First-principles data

* Hf2FeAl3 (P4332): r²SCAN energy gain of the FM state over the most stable alternative spin configuration -131 meV per magnetic atom
* YMnFeO4 (P2/m): HSE computed bandgap energy 1.40 eV
* HfMnZn2 (P3m1): r²SCAN largest local moment 3.95 μ_B, saturation magnetization 0.49 T, absolute value of the spin polarization at EF 24 %, energy gain of the FM state over the most stable alternative spin configuration 9 meV per magnetic atom
* CaMg2N2 (P-3m1): derived from diffusion Monte Carlo on cohesion (with LDA's fixed nodes) and from the RPA on formation and cohesion (on r2SCAN's orbitals) cohesive energy missed by the RPA 0.16 eV atom⁻¹
* Au4Cd3Si (I4/mmm): r2SCAN+rVV10 average volume per atom 19.4 Å³ per atom
* PtIn2GeS5 (C2/m): r2SCAN+rVV10 formation energy -0.64 eV atom⁻¹
* VMn3Al2C2 (P63/mmc): GGA-PBEsol rigidity modulus 107 GPa, tensile modulus 268 GPa
* Ni6O5F2 (R-3m): HSE06+D3 computed min. direct gap 4.89 eV, density 6.30 g/cm^3, energy relative to the most stable decomposition products 37 meV/atom
* SrAgNbO4 (Imma): r²SCAN density 5.48 g/cm^3, energy relative to the most stable decomposition products 39 meV/atom, E_coh 5.72 eV atom⁻¹
* MgWMo2Se6 (P-1): r2SCAN+rVV10 average volume per atom 20.4 Å³ per atom
* CuGaMoO5 (Pbcn): r²SCAN computed min. direct gap 1.36 eV
* CaFe8As25 (Pm-3): r²SCAN density 6.76 g/cm^3, E_coh 3.38 eV atom⁻¹, D(EF) 0.292 per eV per atom
* NaInSnO4 (Pnma): HSE computed bandgap energy 2.83 eV
* GaSnSb (P63/mmc), (21-30) surface: r2SCAN+rVV10 work function φ 4.68 eV
* BaZrSe3 (Pnma): an optimally tuned hybrid with spin-orbit coupling computed bandgap energy 1.22 eV
* CaCo4N4 (I4/m), (130) surface: r²SCAN E_surf 0.70 J m-2